DFT results

WC [P-6m2, No. 187], solute K atoms, rich limits set by the pure elements or spontaneous vacancies, ignoring other compounds
functional: r2SCAN meta-GGA
remark: this method missed its lab check; may not be converged with the cell's size; this route is in doubt
equilibrium activation energy of diffusion by W vacancies, from its most stable site (W-rich): 8.47 eV
equilibrium activation energy of diffusion by W vacancies, from its most stable site (C-rich): 8.01 eV